Simulation summary

compound	space group	method	result
NaCl-type ScS	-	PBEsol, Reuss's bound at 300 K	Reuss bulk modulus at 300 K by PBEsol 104.4 GPa
tetragonal TaCo2Si2	I4/mmm	r2SCAN+rVV10	net moment 0.00 μB/atom
BaIn4	I4/mmm	r2SCAN	energy of formation -0.51 eV/atom
tetragonal Pd2SeI2	I-4m2	r2SCAN+rVV10	energy of formation -0.24 eV/atom
K2Zn2AlAs3	P3m1	r2SCAN	calculated least direct gap 0.85 eV
monoclinic NiTi2S4	C2/m	r2SCAN	energy of formation -1.33 eV/atom
rhombohedral Li2Al3O4N	R-3m	HSE06	calculated band gap 6.23 eV
trigonal Sr2LaP2H	P-3m1	HSE06	volume 26.9 Å³/atom
monoclinic CsGaO2	C2/c	r2SCAN	density 4.51 g/cm³; energy above competing phases 89 meV/atom; cohesive energy 4.21 eV/atom
orthorhombic AlSeBr	Pmn21	r2SCAN+D4	volume 28.0 Å³/atom
CeRuC2	Cmcm	PBEsol, quasi-harmonic to first order	mean linear thermal expansion from 300 to 1000 K by PBEsol 7.5 10⁻⁶/K; mean linear thermal expansion at 300 K by PBEsol 6.3 10⁻⁶/K; mean Grüneisen parameter at 300 K by PBEsol 1.34
PdTl2	I4/mcm	r2SCAN, for the best-conducting or the mean polarisation	energy of the lowest plasmon for the best-conducting or the mean polarisation 11.13 eV
Cs2PdSn6	P-62m	LDA	energy of formation -0.26 eV/atom
LaLuCuSbTe2	Cmcm	r2SCAN+rVV10	energy of formation -1.22 eV/atom
Ba3Sc2WO9	P-3m1	r2SCAN+rVV10	net moment 0.00 μB/atom
tetragonal ThOs2P2	I4/mmm	r2SCAN	volume 17.4 Å³/atom